Computed values

r2SCAN meta-GGA gives Mo2WZrS6Te2 (Cm) (remark: doubtful: it includes the strain energy of another functional's geometry) a ΔH_mix relative to W3ZrS6Te2 (Imm2) and Mo3ZrS6Te2 (Imm2) of 5.452 meV atom⁻¹.